PdSeI₂ [P1̄, No. 2], (010)-oriented surface, 12.7 Å thick film / MGGAC / electron affinity: 5.93 eV
calcium pyroniobate [C2/m, No. 12], Bi_Ca center, 1/6 substitution / r2SCAN meta-GGA / net spin moment of the cell: 1 μB
Ca₃In₃Sn₂ [Cmcm, No. 63] / r2SCAN meta-GGA / lattice constant a: 4.704 Å / lattice constant b: 11.72 Å / lattice constant c: 16.58 Å / density: 5.102 g/cm³ / mean distance to the nearest neighbour: 3.078 Å / shortest distance between two atoms: 2.951 Å
IrCo [P3̄m1, No. 164], (101̄1)-oriented surface, 8.8 Å thick film / DFT (PBEsol) / magnetic moment: 0.84 μB/atom
SrMg₈Ir₄ [I4/mmm, No. 139], neutral Bᵢ center, 52-atom simulation cell, with respect to the elemental phases / optB88-vdW (remark: doubtful: it includes the strain energy of another functional's geometry) / formation energy: 0.57 eV
RhPt3In, (001) film, about 8 Å thick ({110} on the underlying tetragonal axes) / DFT (PBEsol) / work function: 5.15 eV
TaRhNiZn [I-4m2], (100) surface, 3.9 Å film / DFT (PBEsol) / work function: 4.67 eV
RhPdGa [I4mm], neutral Rh-on-Ga antisite, 27-atom cell / BEEF-vdW / density of states within about 0.4 eV of the Fermi level: 0.802 states/eV per atom
rock salt indium arsenide [Fm3̄m, No. 225], Bi_In center, 1/16 substitution / r2SCAN meta-GGA / density of states within about 0.4 eV of the Fermi level: 0.502 states/eV per atom
SrCuGa₂Al [I4̄m2, No. 119], (100)-oriented surface, 10.5 Å thick film / r2SCAN meta-GGA / density of states within about 0.2 eV of the Fermi level: 0.460 states/eV per atom
HfTi₂Mo₉ [Immm, No. 71] / PET-MAD-S 1.6 (machine-learned potential) / volume: 16.2 Å³/atom
cation-ordered rock salt lithium orthoniobate, Au_Nb center, 1/4 substitution / LAK (remark: doubtful: it includes the strain energy of another functional's geometry) / substitution energy: 10.65 eV